{"compound": "tetragonal Zr2Nb2Ta4Si3Ge", "space_group": "No. 107", "method": "GGA-PBEsol", "formation energy [eV/atom]": -0.6}
{"compound": "trigonal GePbC(11-20) surface", "space_group": "No. 164", "system": "3.9-Å-thick slab", "method": "r2SCAN meta-GGA", "surface energy [J/m2]": 0.8}
{"compound": "Sc2PdCu2", "space_group": "P4/mbm", "system": "(100) surface, 13.7 Å film", "method": "r2SCAN+rVV10", "density of states within about 0.2 eV of the Fermi level [states/eV per atom]": 0.711}
{"compound": "orthorhombic TiAuZnGa", "space_group": "No. 47", "system": "substitutional Ag impurity at the Zn site, 1/8 substitution", "method": "PBEsol+DMFT", "largest lasting moment of a d shell in the paramagnet [μB]": 0.288, "largest instantaneous moment of a d shell [μB]": 1.706}
{"compound": "tetragonal Cu2Al(001) surface", "space_group": "No. 141", "system": "16.7-Å-thick slab", "method": "GGA-PBEsol", "density of states within about 0.2 eV of the Fermi level [states/eV per atom]": 0.279}
{"compound": "trigonal Ag5Al(11-20) surface", "space_group": "No. 164", "system": "8.7-Å-thick slab", "method": "GGA-PBEsol", "work function [eV]": 4.4}
{"compound": "orthorhombic AgCuIn4", "space_group": "No. 69", "system": "neutral In monovacancy (site 2 of 2), periodic cell with 24 atoms", "method": "AM05", "density of states within about 0.4 eV of the Fermi level [states/eV per atom]": 0.388}
{"compound": "cubic YPo(001) surface", "space_group": "No. 225", "system": "9.4-Å-thick slab", "method": "TM", "remark": "doubtful", "work function [eV]": 2.9}
{"compound": "WNi3", "space_group": "P63/mmc", "system": "(0001) surface, 6.3 Å film", "method": "GGA-PBEsol", "work function [eV]": 5.2}
{"compound": "Tl2SeBr6", "space_group": "I4/m", "system": "(101) surface, 5.9 Å film", "method": "r2SCAN meta-GGA", "electron affinity [eV]": 4.7}
{"compound": "CaAgGe2", "space_group": "Pnma", "method": "HISS", "density of states within about 0.4 eV of the Fermi level [states/eV per atom]": 0.207}
{"compound": "rhombohedral Sc4Ag2InAl", "space_group": "No. 166", "system": "neutral Sc monovacancy (next to 4 Ag, 1 Al, 3 In and 6 Sc), 32-atom cell, chemical potentials of the pure elements", "method": "r2SCAN meta-GGA", "formation energy [eV]": 1.9}
{"compound": "A15 Ta3Sn", "system": "substitutional Bi impurity at the Sn site, dopant: Bi, 12.5%", "method": "HSE06 hybrid DFT", "density of states within about 0.4 eV of the Fermi level [states/eV per atom]": 0.733}
{"compound": "tetragonal AuSnSb2", "space_group": "No. 122", "system": "substitutional Si impurity at the Sn site, 1/8 substitution", "method": "BEEF-vdW", "remark": "doubtful: it includes the strain energy of another functional's geometry", "substitution energy [eV]": 0.5}
{"compound": "IrPt4Pd3", "space_group": "C2/m", "system": "Au substituting for Pd (next to 4 Pd and 8 Pt), 1 in 12", "method": "HISS", "density of states within about 0.4 eV of the Fermi level [states/eV per atom]": 0.912}
{"compound": "tetragonal HfTi5Nb2N8", "space_group": "No. 139", "system": "neutral N monovacancy (next to 1 Hf, 2 Nb and 3 Ti), periodic cell with 32 atoms", "method": "N12", "density of states within about 0.4 eV of the Fermi level [states/eV per atom]": 0.478}